Computed values

| compound | symmetry | system | functional | result |
|---|---|---|---|---|
| Os | No. 194 | vacancy-assisted rhenium migration, substitutional on the Os site, paired with V_Os | DFT-r2SCAN | Q_Bader(Re), lowest-energy state 0.50 e; magnetic moment of Re in the lowest-energy state 0 Bohr magnetons; relaxation volume Ω_rel of the lowest-energy state -3.6 Å3; shortest Re–Os interatomic distance in the most stable configuration 2.67 Å |
| RuAl | No. 221 | vacancy-assisted rhenium migration, substitutional on the Al site, paired with V_Al | DFT-r2SCAN | net Bader charge of the Re atom in the transition state 0.36 e; m_Re at the TS 0 Bohr magnetons; defect relaxation volume in the saddle-point configuration 3.6 Å3; shortest Re–Ru separation in the transition-state geometry 2.32 Å |